First-principles data

formula & space group & method & result \\
\hline
MnSe2O5 & C2/c & PBE+U & unit-cell parameter a 8.175 Å; lattice constant b 11.06 Å; c lattice constant 6.004 Å; β (conventional cell) 116.3 deg \\
hexagonal Al₃As₈Nb₃ & No. 174 & PET-OMat-S (machine-learned potential) & G_H 8.15 GPa; Hill Young's modulus E_H 21.42 GPa; second-order elastic constant C11 46.62 GPa; second-order elastic constant C12 14.17 GPa; second-order elastic constant C13 9.09 GPa; second-order elastic constant C33 24.50 GPa \\